First-principles data

Compound & Symmetry & Case & Functional & a$_{iso}$(¹⁴N) [MHz] & Nitrogen-14 anisotropic hyperfine parameter (A∥ − a)/2 [MHz] & ¹⁴N nuclear quadrupole coupling constant [MHz] & ∫(ρ↑ − ρ↓) dV over the atom's Voronoi cell [electrons] \\
\hline
AlN (aluminum nitride) & - & point defect Re$_{Al}$, charge +2, spin 1, about C3v symmetry, nucleus: N with 4 Al at 1.87 to 1.90 Å, 3.72 Å from the atom with the most spin, mean of 6 alike & PBEsol on HSE06 geometries & 0.54 & 0.14 & 0.05 & 0.005 \\
wurtzite GaN & P63mc & Mn on Ga's site next to Si on Ga's site, charge +1, spin 2, about Cs symmetry, nucleus: N with 1 Mn at 1.94 Å and 3 Ga at 1.95 to 1.98 Å, 1.94 Å from the atom with the most spin & DD-PBE0 on HSE06 geometries & -1.86 & -1.25 & 0.78 & -0.032 \\